Computed values

formula, space group, case, functional, net magnetic moment [μB/atom]
Co2Cu3Al2, R3m, -, r2SCAN, 0.47
Co₅Pt₆Cu, -, "(010)-oriented film, ~11 Å slab cut parallel to the {110} planes of the tetragonal parent structure", PBEsol, 0.99